rev-vdW-DF2//r²SCAN+rVV10 gives the reaction O-SiH(NMe2)2* + NH3 → O-Si(NH2)(NMe2)2* + H2 (co-reactant's ligand exchange; following O-H* + SiH(NMe2)3 → O-SiH(NMe2)2* + HNMe2; the grafted Si is bonded to one O of the surface) on α-cristobalite SiO2(101) with 4.9 single silanols per nm² (1.63 nm² cell) (remark: not checked against measurements; includes a rearrangement after desorption) a desorption energy of the gas-phase product of -0.49 eV. r²SCAN+rVV10 predicts that the reaction CH3* + H* → CH4(g) (recombinative desorption) at facing atoms of two dimer rows (Si-CH3 and Ge-H) on otherwise clean Si(001)-(2×1) (2.36 nm² cell) (remark: not checked against measurements; a bare dimer is flat rather than buckled in some state; a structure isn't fully relaxed; includes a rearrangement after desorption) has a desorption energy of the gas-phase product of -0.34 eV.